AM05 run on AlPO4 (aluminum orthophosphate) (space group I-4), +1.2% [110] uniaxial strain finished: lowest optical phonon at the zone centre (negative if imaginary) = 133.9 cm⁻¹